DFT results

Formula	System	Functional	Einstein frequency along the stiffest axis (all other atoms fixed) [cm-1]
baddeleyite (ZrO$_{2}$)	C$_{\mathrm{O}}$-Nb$_{\mathrm{Zr}}$ pair, charge -2, at a 4-fold site of O, C1 symmetry, atom: the defect's C, with 1 Nb, 3 Zr and 2 O as neighbours	HSE06 at r2SCAN's lattice	765